GaAs (gallium monoarsenide), (Se_{As} + H_{i}) complex, charge +1, spin 1/2, about C3v symmetry, nucleus: H with 1 Ga at 1.69 Å and 1 Se at 1.76 Å, part of the defect, 1.76 Å from the atom with the most spin by hybrid DFT (HSE06) (remark: this charge is never the stable one) → ¹H isotropic hyperfine coupling constant 207 MHz, axial component b of the ¹H hyperfine tensor (with A∥ = a + 2b) 15.3 MHz, Voronoi spin population of the atom 0.222 electrons, net s-electron spin within the atom's projector augmented-wave sphere 0.054 electrons, p-orbital spin population in the atom's PAW sphere 0.009 electrons
Ge (germanium), (Sn_{Ge} + H_{i}) complex, at the measured lattice, charge 0, spin 1/2, about C3v symmetry, nucleus: H with 1 Ge at 1.64 Å, part of the defect, 4.48 Å from the atom with the most spin by r²SCAN on HSE06 geometries (remark: this charge is never the stable one; sensitive to the k-mesh) → ¹H isotropic hyperfine coupling constant 324 MHz, axial component b of the ¹H hyperfine tensor (with A∥ = a + 2b) -0.41 MHz, Voronoi spin population of the atom 0.152 electrons